Crystal & Symmetry & Case & Method & Remark & Result \\
\hline
Si(100)-(2×1):H with one H on each dimer atom & - & etch step (*Si)2(*SiH)SiH + HF(g) → (*Si)2(*SiH)SiF + H2(g) (HF replacing H), periodic surface cell, 1.18 nm² in area & r2SCAN+rVV10 & not checked against measurements & adsorption energy before reaction (negative if bound) -0.23 eV; reaction energy (from the separated reactants to the separated products) -1.02 eV; reaction energy (from the separated reactants to the adsorbed products, before desorption) -1.07 eV; desorption energy of the gaseous product 0.04 eV \\
Ti(HBr)(NH)* → Ti(NH)* + HBr* on N/Ti-terminated TiN(100) & - & - & harmonic transition-state theory on optB88-vdW//rev-vdW-DF2 & the same calculation in rev-vdW-DF2 missed its lab check on barriers; freeing the products takes more than this barrier; a reactant or product has no intact minimum & log10 of the forward rate constant in s⁻¹ (200 °C) 8.8; log10 of the forward rate constant in s⁻¹ (300 °C) 9.6; log10 of the forward rate constant in s⁻¹ (400 °C) 10.2 \\
one In atom on free-standing pristine monolayer 1T-HfSe2 & - & where it lands, in a periodic sheet of 48 atoms & HSE06+rVV10 on r2SCAN+rVV10 geometries & the spin state depends on the k-mesh & highest filled level relative to the vacuum (on the atom's side) -4.63 eV; lowest empty level relative to the vacuum (on the atom's side) -4.40 eV \\
fcc Cu(111) / 1 atomic plane of hcp Ti(0001) / fcc Cu(111) junction & - & bottom-up layer order, 4:3:4 surface meshes in the common cell, largest strain 0.4%, in-plane misorientation of close-packed rows 30° between layers 1 and 2 and 30° between layers 2 and 3, twinned electrodes & r2SCAN & this method missed its lab check; an idealized interface; a layer is distorted or partly rebuilt & work of adhesion (between the lower Cu and the Ti) 3.32 J/m²; work of adhesion (between the Ti and the upper Cu) 3.68 J/m² \\
α-Al2O3 & R-3c & Ge on Al's site next to Si on Al's site, charge 0, atom: Ge with 6 O at 2.04 to 2.37 Å, part of the defect & PBEsol ΔSCF on r2SCAN geometries & such values missed their lab check & core-level Ge 2p binding-energy shift (relative to Ge on Al's site at charge +1) -2.33 eV \\
Ga-substituted wurtzite Al$_{0.67}$Sc$_{0.33}$N (16.7% cation-site substitution) & - & (0001) monodomain film, in-plane biaxial strain -2%, a single quasi-random Al$_{24}$Sc$_{16}$Ga$_8$N$_{48}$ configuration & r2SCAN+rVV10 & not checked against measurements & piezoelectric constant e33 1.63 C/m²; piezoelectric constant e31 -0.75 C/m²; piezoelectric constant e15 -0.40 C/m²; piezoelectric constant e31,f of a clamped film -1.57 C/m² \\
tetragonal HfO$_2$ in P42/nmc with Mo at 12.5% of the cation sites and cation vacancies at 6.25% of the cation sites for charge neutrality & - & fully relaxed Hf$_{26}$Mo$_4$O$_{64}$ supercell, one special quasi-random structure & HSE06 & not checked against measurements; the tetragonal cell is distorted, and is tetragonal only on average & mean optical permittivity 4.51 \\
first transition state in the aqueous oxidation of the Si-H bond of Si(SiH3)(OH)2-H (a cluster model of silicon) by peracetic acid & - & 3 further explicit waters, etchant at 1 mol/L, multistep oxidation; at this point: Si-O forms and 3 H transfers & ωB97M-V/SMD//B3LYP-D4 & - & Si-H Wiberg bond order (bond to the leaving group) 0.82; intrinsic atomic orbital charge on the central Si 1.21 e; intrinsic atomic orbital charge on the leaving H -0.22 e; Si-O Wiberg bond order (forming bond) 0.36 \\
SiBrI$_3$(ads) → SiI$_3$(ads) + Br(ads) on Si-terminated C54-phase TiSi$_2$(111) & - & - & rev-vdW-DF2 & not checked against measurements & reaction energy (each species adsorbed separately) -1.12 eV \\
Al$_3$V & I4/mmm, #139 & antisite disorder, D0₂₂-type, degree of long-range order 0.00 on a scale from 0 (random) to 1 (ordered), no phonons, directionally averaged & PBEsol + Kubo-Greenwood & not checked against measurements; run without spin, though such a defect may be magnetic; a cell changed shape, which a film might not allow & residual resistivity 136 μΩ cm \\
gaseous Ru(CO)3(NCMe) & - & name: (acetonitrile)tricarbonylruthenium & binary-encounter-Bethe (BEB) theory on Hartree-Fock orbitals with an ωB97M-V threshold & not checked against measurements; Hartree-Fock's electronic state may differ from DFT's & peak total electron-impact ionization cross section 19.8 Å²; electron energy at the peak of the ionization cross section 86 eV \\
half-monolayer (2×1) phase of O in triply coordinated sites on Mo(110) & - & Si atom (in SiH3; bonded to 3 H, and to O of the surface) of reacted SiH4 (split into SiH3 (on O) and H (on Mo)), adsorbed at an areal density of 0.89/nm² & PBEsol ΔSCF on r2SCAN+rVV10 geometries & not checked against measurements; other products may be lower & core-level Si 2p3/2 binding-energy shift (relative to Si bonded to 4 H in gaseous SiH4, after adding the adsorbate-free surface's work function) -0.73 eV \\
gas-phase reaction GaMe2(OSiH3) → GaMe2 + OSiH3 & - & - & PBE0-D3(BJ) & not checked against measurements & bond dissociation enthalpy at 298 K 459.0 kJ/mol; reaction entropy at 298 K and 1 bar 157 J/(mol K) \\
layer of adsorbed Cl atoms on Si-terminated ZrSi$_2$(021) (c < a < b setting) & - & slab area 0.92 × 10⁻¹⁴ cm² per cell & RPBE//rev-vdW-DF2 & not checked against measurements; the surface itself rearranges; lies above a mixture of thinner and denser layers in rev-vdW-DF2 & mean formation energy per adsorbate (7.6 per nm², against Cl2(g)) -1.68 eV \\
glassy Ga$_2$O$_3$ & - & O atom (bonded to 4 Ga; 2.52 Å from the defect) at interstitial H (charge -1; as a hydroxyl; nearest metals Ga at 2.4 Å, Ga at 2.6 Å, Ga at 2.7 Å, Ga at 2.8 Å and Ga at 2.9 Å) & r2SCAN & such values missed their lab check; a learned potential made the glass; metals trap two of the electrons, and in HSE06 such forms are almost never as stable as charge +1; includes a lasting rearrangement of the glass & quadrupole coupling C_Q of ¹⁷O -2.26 MHz; field-gradient asymmetry η 0.34 \\
rutile TiO$_2$ codoped with 1 Al_Ti and 1 Ta_Ti per 8 f.u. & - & energetically preferred among sampled configurations, (110) thin film coherent with MoO$_2$, Cm structure & PBEsol & not checked against measurements; for one orientation of the dopants & strain energy relative to the stress-free cell 170.5 meV per formula unit; mean in-plane stress (positive if tensile) -9.3 GPa; strain imposed on the film's plane through the basal lattice constant (positive if tensile) 5.52 %; strain imposed on the film's plane through lattice constant c (positive if tensile) -5.96 % \\